r²SCAN run on ZnKPO4 in Pna2_1, no. 33 finished: Vzz at the K nucleus = -1.64 ×10²¹ V/m², (Vxx − Vyy)/Vzz at the K site = 0.85, K quadrupolar coupling magnitude = 2.39 MHz, highest zero-field quadrupole resonance frequency of the K nuclei = 1.33 MHz, Vzz at the Zn nucleus = 2.80 ×10²¹ V/m², (Vxx − Vyy)/Vzz at the Zn site = 0.40
r²SCAN run on In3Co2Sc3 in P-62m, no. 189 finished: ρλ product along the least favorable axis = 40.4 ×10⁻¹⁶ Ω m²
HSE06 run on IrFeAs6 in C2/m, no. 12 finished: calculated band gap Eg = 0.00 eV
r²SCAN run on In3Ag2RhLa3 in P-62m, no. 189 finished: Vzz at the Ag nucleus = 10.7 ×10²¹ V/m², (Vxx − Vyy)/Vzz at the Ag site = 0.00, Vzz at the In nucleus = -6.05 ×10²¹ V/m², (Vxx − Vyy)/Vzz at the In site = 0.63, In quadrupolar coupling magnitude = 113 MHz, highest zero-field quadrupole resonance frequency of the In nuclei = 18.2 MHz